DFT results

mTASK run on Cs₂IBr₃ in Cm (remark: doubtful) finished: electron band mass = 3.64 m_e
rVV10 run on ZnAlGaSiAs₄ in I4̄ finished: electron band mass = 0.05 m_e
TASK run on Mg₂Cd₃SSe₄ in R3m finished: electron band mass = 0.21 m_e
PBEsol+D3(BJ) run on B4P3Sb in I-42m finished: electron band mass = 0.30 m_e
HLE17 run on K₂NH₅ in Cm (remark: doubtful) finished: electron band mass = 2.58 m_e
rVV10 run on WMo2S4Te2 in Cm, sheet, 1 layer finished: electron band mass = 0.54 m_e
DFT-PBEsol run on Ba₂Hf₂ZrO₈ in C2/m finished: electron band mass = 1.24 m_e
r2SCAN+rVV10 run on BiRhBr₆ in C2, 2D sheet, 3 layers finished: electron band mass = 4.19 m_e